DFT results

A surface Rh atom (bonded to 9 Rh, and to Cl of the adsorbate; 0.1 Å above the adsorbate-free surface's top heavy atom; one of 6 alike) beside reacted Cl2 (split into 2 × Cl (on Rh)) on bare Rh(111) slab (adsorbed at a surface density of 1.01 × 10¹⁴ per cm²) was studied in r2SCAN+rVV10 (remark: other products may be lower), where its minimum bond distance r_min(Rh–Rh) equals 2.64 Å, its largest bond length d(Rh–Rh) equals 2.71 Å and its bond length between surface Rh and adsorbate Cl equals 2.44 Å.